Calculated properties

alpha-quartz SiO2 in P3221, Al on Si's site next to S on O's site, charge +1, C1 symmetry by r2SCAN (remark: the structure may be metastable in r2SCAN) → ⟨d(Al–O)⟩ over 2 O neighbors of the defect Al 1.688 angstrom, total spin moment m_spin 0 Bohr magnetons